First-principles data

| compound | symmetry | functional | Y orbital moment for magnetization along the c axis [Bohr magnetons] | m$_L$(Y) with spins along the a direction [Bohr magnetons] |
|---|---|---|---|---|
| YNb2Fe9 | R-3m | r2SCAN + spin-orbit coupling | -0.005 | -0.004 |